DFT results

According to r2SCAN+rVV10, an F atom (bonded to 3 Co of the surface; one of 2 alike) of reacted XeF2 (split into Xe (with no bond to the surface) and 2 × F (on Co)) on clean (0001) surface of cobalt (adsorbate coverage of 1.19 per nm²) (remark: other products may be lower) has a closest F–Co contact distance to the surface of 2.00 Å, a max. F-Co bond length (adsorbate-substrate) of 2.06 Å and a perpendicular height above the outermost heavy atom of the adsorbate-free substrate of 1.5 Å.